Computed values

r2SCAN with HSE06's shift gives Zn0.54In0.35W0.11O1.395 glass (remark: a learned potential made the glass) a RI at 633 nm of 2.101.
r2SCAN+rVV10 predicts that Ge0.46Te0.41Se0.13 glass (remark: a learned potential made the glass) has a gravimetric density of 5.298 g/cc, an elastic modulus of 25.9 GPa, a mean coordination number of 2.93, a bond length (mean) of 2.661 Å and a ΔE_form of 0.0136 eV atom⁻¹.
r2SCAN with HSE06's shift gives Hf0.56Al0.37Si0.07O1.815 glass (remark: a learned potential made the glass) a calculated Tauc gap of 5.64 eV and a RI at 633 nm of 1.936.
DFT-r2SCAN gives amorphous As28Se72 (remark: a learned potential made the glass) a dielectric constant κ (static) of 9.96.
DFT-r2SCAN predicts that Si-C-H glass (38 at.% C and 10 at.% H, balance Si, ρ = 2.221 g/cm³) (remark: a learned potential made the glass) has a dielectric constant κ (static) of 11.2.
a learned potential predicts that Ga0.08Ge0.24As0.1Se0.58 glass has a specific mass of 4.394 g/cc, an atom density of 34.68 atoms/nm³ and a mean coordination number of 2.823.
DFT-r2SCAN gives Sb0.4Se0.13S0.47 glass (remark: a learned potential made the glass) a dielectric constant κ (static) of 20.3.
r2SCAN with HSE06's shift predicts that Si0.48Al0.34Ca0.18O1.65 glass (remark: a learned potential made the glass) has a calculated Tauc gap of 6.46 eV and a RI at 633 nm of 1.574.
DFT-r2SCAN predicts that amorphous Ge27S40Se33 (remark: a learned potential made the glass) has a dielectric constant κ (static) of 6.44.
r2SCAN+rVV10 gives amorphous Si72Y28 oxynitride with 52% N (remark: a learned potential made the glass) a gravimetric density of 3.636 g/cc, an elastic modulus of 142 GPa, a ⟨CN_cation⟩ of 4.71, a bond length (mean) of 1.967 Å and a ΔE_form of -2.18 eV atom⁻¹.
r2SCAN+rVV10 gives Zn0.69Ga0.26Sn0.05O1.18 glass (remark: a learned potential made the glass) a gravimetric density of 5.502 g/cc, an elastic modulus of 93.5 GPa, a ⟨CN_cation⟩ of 4.32, a bond length (mean) of 1.961 Å and a ΔE_form of -1.69 eV atom⁻¹.
DFT-r2SCAN predicts that SiZrLaOxNy glass (Si:Zr:La = 66:19:15, O:N = 69:31) (remark: a learned potential made the glass) has a dielectric constant κ (static) of 11.8.
r2SCAN+rVV10 gives Si–B–C–N glass (48 at.% Si, 17 at.% B, 24 at.% C and 11 at.% N, ρ = 2.721 g/cm³) (remark: a learned potential made the glass) an elastic modulus of 220 GPa, a mean coordination number of 3.89, a bond length (mean) of 1.936 Å, a ΔE_form of 0.0338 eV atom⁻¹ and a calculated pressure of -0.98 GPa.
r2SCAN with HSE06's shift gives Si-C-H glass (44 at.% C and 10 at.% H, balance Si, ρ = 2.535 g/cm³) (remark: a learned potential made the glass; this method failed a lab check: refractive index) a RI at 633 nm of 2.668.
r2SCAN with HSE06's shift gives Ta0.5Nb0.44Si0.06O2.47 glass (remark: a learned potential made the glass) a calculated Tauc gap of 4.27 eV and a RI at 633 nm of 2.096.
r2SCAN+rVV10 gives HfSiOxNy glass (Hf:Si = 62:38, O:N = 80:20) (remark: a learned potential made the glass) a gravimetric density of 7.033 g/cc, an elastic modulus of 129 GPa, a ⟨CN_cation⟩ of 5.32, a bond length (mean) of 1.992 Å and a ΔE_form of -2.97 eV atom⁻¹.
r2SCAN+rVV10 predicts that amorphous Al85La15 oxide (remark: a learned potential made the glass) has a gravimetric density of 3.779 g/cc, an elastic modulus of 127 GPa, a ⟨CN_cation⟩ of 4.84, a bond length (mean) of 1.954 Å and a ΔE_form of -3.32 eV atom⁻¹.
r2SCAN+rVV10 predicts that HfAlZrOxNy glass (Hf:Al:Zr = 68:26:6, O:N = 71:29) (remark: a learned potential made the glass) has a gravimetric density of 8.275 g/cc, an elastic modulus of 170 GPa, a ⟨CN_cation⟩ of 5.70, a bond length (mean) of 2.073 Å and a ΔE_form of -2.98 eV atom⁻¹.
r2SCAN+rVV10 gives Zn0.46Sn0.23Si0.17W0.14O1.68 glass (remark: a learned potential made the glass) a gravimetric density of 5.466 g/cc, an elastic modulus of 79.2 GPa, a ⟨CN_cation⟩ of 4.67, a bond length (mean) of 1.928 Å and a ΔE_form of -2.01 eV atom⁻¹.
r2SCAN with HSE06's shift gives amorphous Si oxynitride with 28% N (remark: a learned potential made the glass) a calculated Tauc gap of 5.53 eV and a RI at 633 nm of 1.642.
r2SCAN with HSE06's shift gives Zr0.54Hf0.38Lu0.08O1.96 glass (remark: a learned potential made the glass) a calculated Tauc gap of 5.21 eV and a RI at 633 nm of 2.138.
DFT-r2SCAN predicts that SiYAlOxNy glass (Si:Y:Al = 46:34:20, O:N = 73:27) (remark: a learned potential made the glass) has an energy of formation per atom of -2.721 eV atom⁻¹.
r2SCAN with HSE06's shift predicts that amorphous Si77Mg15Al8 oxide (remark: a learned potential made the glass) has a calculated Tauc gap of 6.67 eV and a RI at 633 nm of 1.497.
r2SCAN+rVV10 predicts that SiCaOxNy glass (Si:Ca = 77:23, O:N = 82:18) (remark: a learned potential made the glass) has a gravimetric density of 2.638 g/cc, an elastic modulus of 87.1 GPa, a ⟨CN_cation⟩ of 4.42, a bond length (mean) of 1.888 Å and a ΔE_form of -2.69 eV atom⁻¹.